DFT results

Task: estimate the TPSS result for AuSi [Pnma] (on the lattice of AuAl).
Answer: near-Fermi-level density of states (DOS, window half-width ≈ 0.2 eV) 0.371 states/eV per atom

Q: What does AM05 give for cubic NbPt3 [#221]?
A: The near-Fermi-level density of states (DOS, window half-width ≈ 0.2 eV) is 1.345 states/eV per atom and the average band velocity magnitude at EF is 2.552 10⁵ m/s.